Simulation summary

- Bi1 In2 Pd8 [C2/m, #12]: r2SCAN electric field gradient (EFG) V_zz at indium nuclei -5.69 ×10²¹ V/m², η of the EFG at In 0.89, magnitude of C_Q(In) 106 MHz, highest NQR transition frequency for In 16.5 MHz, electric field gradient (EFG) V_zz at bismuth nuclei -21.9 ×10²¹ V/m², η of the EFG at Bi 0.24
- Sc(SeH)Se [Pmn21]: r2SCAN with spin–orbit coupling magnitude of the valence-band spin splitting 0.00 meV, conduction-electron spin splitting 1 meV
- Au1 S2 Sc1 [P2/c, #13]: r2SCAN n(Au 5d) per atom summed over filled states 9.6, mean energy of the filled gold 5d states measured from the valence band edge -2.86 eV, n(Sc 3d) per atom summed over filled states 1.6, n(S 3p) per atom summed over filled states 4.8, mean energy of the filled sulfur 3p states measured from the valence band edge -2.96 eV
- Mg1 O6 Ta1 Te1 [P3̄1c, #163]: r2SCAN n(Ta 5d) per atom summed over filled states 2.3, occupied Ta 5d band centre relative to E_F -5.70 eV, n(Te 5s) per atom summed over filled states 1.2, occupied Te 5s band centre relative to E_F -9.36 eV, n(Te 5p) per atom summed over filled states 1.4, occupied Te 5p band centre relative to E_F -7.34 eV
- B1 Ir3 Sc1 [Pm3̄m, #221]: r2SCAN colour parameter L* 74, CIE a* -2, b* -8, chroma (C*_ab) 9
- C12H24HgI2O6 [C2/m]: r2SCAN+rVV10 shifted to the HSE06 gap absorption threshold for vertical transitions at α = 1 μm⁻¹ 4.33 eV, theoretical blueshift of the absorption onset from the bandgap 0.15 eV, absorption threshold for vertical transitions at α = 10 μm⁻¹ 4.42 eV, absorption coefficient at 589 nm from direct transitions 0.00 per μm, photovoltaic efficiency limit of a 0.5 μm film from direct optical transitions 0.0 %
- Ca3 N2 Sn3 Sr4 [Cmmm, #65]: HSE06 theoretical E_g 0.00 eV
- Br4 K1 Mg1 Tl1 [P2₁/m, #11]: r2SCAN+rVV10 average volume per atom 33.3 Å³/atom
- Ce1 Cu1 N1 Te1 [P4/nmm, #129]: r2SCAN with spin–orbit coupling magnitude of the valence-band spin splitting 0.00 meV, valence-band spin-splitting constant 0.00 eV Å, conduction-electron spin splitting 0.00 meV, conduction-band spin-splitting coefficient α 0.00 eV Å
- La3 Sn4 [Cmcm, #63]: r2SCAN optical reflectivity R at 450 nm 48 %, optical reflectivity R at 550 nm 51 %, optical reflectivity R at 633 nm 52 %, optical reflectivity R at 650 nm 52 %
- Ba1 Ir1 O6 Te1 [P312, #149]: r2SCAN n(Ba 5p) per atom summed over filled states 5.9, mean energy of the filled barium 5p states measured from the valence band edge -11.73 eV, n(Ir 5d) per atom summed over filled states 6.7, mean energy of the filled iridium 5d states measured from the valence band edge -3.36 eV, n(Te 5s) per atom summed over filled states 0.8, mean energy of the filled tellurium 5s states measured from the valence band edge -10.44 eV
- Ru1 Si2 Ti1 Y1 [I4̄m2, #119]: r2SCAN compression modulus 145 GPa
- B1 Co4 Nd1 [P6/mmm, #191]: r2SCAN shear modulus of elasticity 71.8 GPa, E-modulus 187 GPa, Poisson ratio (ν) 0.30, calculated density 8.47 g/cm3, bulk modulus of elasticity 156 GPa, universal anisotropy index A^U 0.08
- As3 C3 Nb4 Zr2 [C2/c, #15]: r2SCAN Zr 4d PDOS at E_F (states/eV/Zr atom) 0.27, Nb 4d PDOS at E_F (states/eV/Nb atom) 0.47, C 2p PDOS at E_F (states/eV/C atom) 0.063, As 4s PDOS at E_F (states/eV/As atom) 0.011, As 4p PDOS at E_F (states/eV/As atom) 0.089
- Ca3 La2 Si4 [P2₁/c, #14]: r2SCAN n(La 5d) per atom summed over filled states 2.1, mean energy of the filled lanthanum 5d states measured from the valence band edge -1.92 eV, n(La 4f) per atom summed over filled states 0.2, mean energy of the filled lanthanum 4f states measured from the valence band edge -1.15 eV, n(Si 3p) per atom summed over filled states 3.5, mean energy of the filled silicon 3p states measured from the valence band edge -1.74 eV
- Y6PtTe3Se2 [C2/m]: r2SCAN+rVV10 average volume per atom 26.7 Å³/atom